Calculated properties

| crystal | case | functional | remark | O–Si bond length [Å] | substrate–adsorbate bond distance d(O–Ga) [Å] |
|---|---|---|---|---|---|
| amorphous SiO2 with 4.1 Si-CH3 per nm² | surface O atom (bonded to Si, and to Ga of the adsorbate; 0.5 Å below the adsorbate-free surface's top heavy atom) beside reacted GaMe3 (split into C2H6Ga (on O) and CH3 (on Si)), coverage 0.69 per nm² | r²SCAN+rVV10 | one small patch, and a learned potential made the glass; other products may be lower | 1.61 | 1.81 |